First-principles data

[PBEsol] amorphous SiO2 with 4.1 OH per nm², band of the symmetric Si-O stretch of OH bonded to Si (one mode per cell) at the reacting site before the step O-H* + (O)2Hf(NEtMe)2* → (O)3Hf(NEtMe)* + HNEtMe (earlier: Hf(NEtMe)4 binds at O-H and loses NEtMe as HNEtMe, then the grafted group loses NEtMe as HNEtMe to another O-H), 1.5 nm² cell (remark: not checked against measurements; one small patch, and a learned potential made the glass; rough, from few k-points): IR band intensity per simulation cell (sum over both field directions parallel to the surface) = 63 km/mol